First-principles data

[DFT-r2SCAN] Al3Sc(111)/SiO2(0001) coincidence interface (α-quartz, O-terminated), Ni on Sc site, areal solute density 1/0.87 nm⁻², commensurate 3:4 surface cells, θ = 30°, ε(SiO2) = 1.7%, 1.7% (remark: not checked against measurements; an idealized interface, with no sites tried inside the SiO2; the partner has distorted; a lower structure may exist; the solute relaxes over 1 Å off that site): segregation energy from a substitutional site in bulk Al3Sc (negative if bound) (most stable site) = -1.27 eV